DFT results

According to LDA, rutile TiO2 ((111) film strained 50% of the way to the lattice of MoO2, space group C2/c) (remark: not checked against measurements) has an E(strained) − E(stress-free) of 27.4 meV per formula unit, a mean in-plane stress (positive for tension) of 5.3 GPa, an imposed in-plane lattice strain via the basal cell edge (+ = tensile) of 2.89 % and an in-plane misfit strain from the c lattice constant (tensile positive) of -2.76 %.

At the r2SCAN + transition-state theory with r2SCAN vibrations level, a native Ni interstitial (Ni_i) in Al3Ni (space group Pnma) (remark: this method missed its lab check on diffusion in compounds) shows a log10(D_defect,a / cm² s⁻¹) at 300 °C of -13.6.

According to PBEsol on HSE06 geometries, interstitial H paired with an Au substitutional (H_i–Au_Si) in c-elemental silicon (charge +1, spin 1/2, about C1 symmetry, nucleus: Si with 3 Si at 2.33 to 2.36 Å and 1 Au at 2.49 Å, with the most spin) has a spin density integrated over the atom's Voronoi cell of 0.178 electrons.

According to r²SCAN, Si on Ga's site next to interstitial N in wurtzite GaN (space group P63mc) (charge 0, Cs symmetry, local vibrational mode: the 9th highest of 11, in a phonon gap) has a mode kinetic energy fraction on the defect Si of 0.35, a kinetic energy distribution (KED) fraction for the more strongly contributing of 2 N atoms located 1.79 Å from the defect Si of 0.09, a squared amplitude of the normalised mass-weighted eigenvector on one N atom at a distance of 1.77 Å from the defect Si of 0.09, a squared amplitude of the normalized mass-weighted eigenvector on a Ga atom 1.86 Å from the defect N of 0.06, a mode kinetic energy fraction on the defect N of 0.06 and a proportion of the vibrational mode's kinetic energy carried by an N neighbour 1.79 Å away from the Si of the defect (lesser share of 2 such neighbours) of 0.06.

According to RPBE//rev-vdW-DF2, CH2CHCH_ads on ruthenium (0001) (remark: the same calculation in rev-vdW-DF2 missed its lab check) has a formation energy w.r.t. CH4(g) + H2(g) of 3.26 eV.

According to r²SCAN, an In atom (bonded to 6 O; 3.75 Å from the defect) at an O vacancy holding two H (charge 0; as two H on metals; the missing O was bonded to 2 In and 1 Ga; nearest metals Ga at 1.8 Å, In at 2.1 Å, Zn at 3.0 Å, In at 3.2 Å and Zn at 3.4 Å) in amorphous indium gallium zinc oxide with an atomic ratio of In:Ga:Zn = 5:1:6 (remark: such values missed their lab check, which had only other elements; a learned potential made the glass; includes a lasting rearrangement of the glass) has a QCC C_Q for In-115 of 253 MHz and an asymmetry ηQ of the quadrupole coupling tensor of 0.35.

At the DD-r2SCAN level, interstitial Ta in 4H-SiC (space group P63mc) (net spin 0 μB at charge +3 and 1 μB at charge +2) shows an ε(3+/2+) − Ev of 1.16 eV and an Ec − ε(3+/2+) of 2.35 eV.

At the PBEsol ΔSCF on r2SCAN+rVV10 geometries level, a surface Zn atom (bonded to 4 O; 1.2 Å below the adsorbate-free surface's top heavy atom; one of 4 alike) beside reacted SiMe3Cl (split into C3H9Si (on O) and Cl (on Zn)) on hydroxylated wurtzite ZnO(0001) (5.6 bridging OH/nm²) (coverage 0.92 per nm²) (remark: its lab check passed, but had no case like this; the slab has an unscreened polarization field; the slab's own field lowers the top's lines by roughly 0.2 eV against the substrate's; other products may be lower) shows a zinc 2p3/2 core-electron binding energy shift (ΔCEBE) from the same level in the substrate of 0.33 eV.

At the ωB97M-V//r2SCAN+rVV10 level, the reaction In(HCOO)* + HCOOH(g) → In(HCOO)2* + H* (on O) at a top In atom (originally bonded to 5 O) on clean bixbyite In2O3(111) (1.78 nm² cell) (remark: not checked against measurements; a state may be metastable) shows a reaction energy for uptake of the ligand of -1.48 eV.

According to scalar-relativistic r2SCAN, the Y + Cs system (two neutral atoms in free space) (lowest electronic state found, spin-unrestricted) has a number of spin-up minus spin-down electrons with the atoms 3 Å apart of 2 and a number of spin-up minus spin-down electrons with the atoms 3.25 Å apart of 2.

According to transition-state theory on ωB97M-V//r2SCAN+rVV10, the reaction O-[C4H12NSi]* + Ru(EtCp)2 → O-Ru(EtCp)* + [C4H12NSi]EtCp (Ru(EtCp)2 = bis(ethylcyclopentadienyl)ruthenium) at a full inhibitor layer of bis(dimethylamino)dimethylsilane (bound by SiMe2(NMe2)2 + H* → SiC4H12N* + C2H7N; 2.1 per nm²) on amorphous SiO2 with 4.1 OH per nm² (1.45 nm² cell, gas at 10 Pa) (remark: not checked against measurements; from a constrained structure, not a true saddle; one patch of a glass that a learned potential made; the slab has a lower form; with estimated vibrations) has a log k (base 10, k in s⁻¹) for the surface reaction from the adsorbed state at 250 °C of -30.9.

According to ωB97X-D3(BJ), gaseous TiCl2(OtBu) (name: (tert-butoxo)dichlorotitanium) has a stockholder (Hirshfeld) charge on Ti of 0.51 e, a partial charge per Cl atom (Hirshfeld) of -0.22 e, a net charge on the t-BuO group from Hirshfeld population analysis of -0.06 e, a Hirshfeld spin population ρ_spin(Ti) of 0.99, a Hirshfeld spin on each Cl of 0.01 and an OtBu Hirshfeld spin population of 0.00.

According to CCSD(T)//ωB97X-D3(BJ), dissociative electron ionisation of an isolated YOCl molecule giving neutral YO, Cl⁺ and 2 outgoing electrons (remark: not checked against measurements) has a thermodynamic threshold (T = 0 K) of 17.53 eV.

At the r²SCAN level, aluminium nitride (space group P6_3mc) (wurtzite structure, in compression along [2-1-10], other stresses relaxed) (remark: past the first instability in r2SCAN) shows an E_strain at 28% compressive strain of 1758.7 meV/atom, an E_strain at 29% compressive strain of 1943.2 meV/atom, an E_strain at 29.5% compressive strain of 2036.9 meV/atom and an E_strain at 30% compressive strain of 2127.6 meV/atom.

According to rev-vdW-DF2, gaseous Hf(C5H5)2(Me)Cl (from the crystal with space group P21/c, 4 formula units per primitive cell, hypothetical packing copied from the Zr analogue, an ordered model of a disordered crystal) has a total dipole moment μ_tot of 3.24 D, a mean bond length ⟨d(Hf–Cl)⟩ of 2.394 Å and a mean bond length ⟨d(Hf–C)⟩ of 2.486 Å.

At the r2SCAN+rVV10 level, Ce-substituted Pbca Hf0.5Zr0.5O2 (antipolar orthorhombic), Ce/(all cations) = 6.25% (clamped to the polar phase's (111) plane at -2% biaxial strain, in its own lowest orientation, one quasi-random Hf15Zr15Ce2O64 cell) (remark: not checked against measurements) shows a relative energy with respect to the ferroelectric Pca2_1 film of -14.3 meV per formula unit.

According to B3LYP-D4/C-PCM, the second transition state in the aqueous cleavage of the Si-O bond of Si(OH)2-O in the ring Si(OH)2O(SiH2O) (a cluster model of strained SiO2) by H3PO4 (3 further explicit waters, etchant at 1 mol/L, associative path; at this point: H transfer) (remark: a structure keeps a stray imaginary mode) has a r(Si–O_leaving) of 1.792 Å and a magnitude of the imaginary vibrational frequency of 430 cm^-1.

According to ωB97M-V//ωB97X-D3(BJ), the gas-phase dissociative electron attachment e⁻ + GaH2(NMe3) → GaH(NMe3) + H⁻ (remark: not checked against measurements) has a thermodynamic threshold (T = 0 K) of 1.18 eV.

At the RPBE on rescaled rev-vdW-DF2 geometries level, Si-terminated C54-TiSi2(111) with one Ti atom 1.8 Å below the surface replaced by B (axes a < b < c, B relaxes off the site) (remark: the same calculation in rev-vdW-DF2 missed its lab check on pure metals; the clean surface is partly reconstructed; a host atom moved far off its site; metastable, as the impurity lies lower away from the site) shows a formation energy of substitutional B at the Ti site relative to BH3(g) − 3/2 H2(g) and Ti(s) of 3.11 eV.

According to LAK on r2SCAN geometries, Ga-doped 3C-SiC (F-43m) with 6.25% of the C sites substituted (3.0×10²¹ cm⁻³) (periodic array of neutral dopants, at the undoped r2SCAN lattice, no spin-orbit coupling) (remark: not checked against measurements; its carriers are neither clearly free nor bound; the valence band edge is ill-defined) has a shift of the lowest majority-spin VBM-derived level upon doping of -0.559 eV, a spectral weight w of the lowest-lying sublevel of the majority-spin valence-band edge of 59 %, a doping-induced energy shift of the second-lowest VBM sublevel, majority spin of 1.359 eV and a 2nd-lowest Ev sublevel spectral weight (majority spin) of 35 %.

At the r2SCAN+rVV10 level, a hexagonal wurtzite AlN(0001) slab between the C-terminated (111) surfaces of two TaC electrodes shorted together (8 cation planes thick, rock-salt TaC strained to fit the film, abrupt single-domain model, planes counted from the interface that the polarization points away from) (remark: not checked against measurements) shows an out-of-plane polar off-centering of cations relative to anions in cation plane 7 of 0.61 Å and an out-of-plane polar off-centering of cations relative to anions in cation plane 8 of 0.61 Å.

At the ωB97M-V/SMD//B3LYP-D4 level, the cleavage of the Si–H bond in the SiH(GeH3)F–H cluster model of SiGe by OH⁻ in aqueous solution (3 further explicit waters, etchant at 1 mol/L, associative path) (remark: this method missed its lab check; no saddle was found, so a constrained structure stands in for it) shows a G_rel(TS2) at 25 °C (Si–H bond rupture, isolated reactants = 0) of 29.0 kJ mol⁻¹.

According to RPBE//rev-vdW-DF2, the loss of one F atom from adsorbed MoOF2 to the Mo(321) surface, leaving MoOF* and F* (remark: this method puts whole depositions too far uphill) has a reaction energy relative to isolated adsorbed species, without coadsorbate interactions of -0.86 eV.

According to HSE06, Al on Hf's site next to a vacancy of O in HfZrO4 (space group Pc) (polar orthorhombic phase, Hf and Zr in alternate (001) planes, charge 0, spin 1/2, on the O site with 2 Hf and 2 Zr at a mean 2.19 Å, about C1 symmetry, nucleus: Al with 6 O at 1.90 to 2.14 Å, part of the defect, 3.79 Å from the atom with the most spin) has a quadrupole coupling constant CQ(²⁷Al) of -4.29 MHz, an asymmetry of the EFG tensor of 0.59 and a spin density integrated over the atom's Voronoi cell of 0.002 electrons.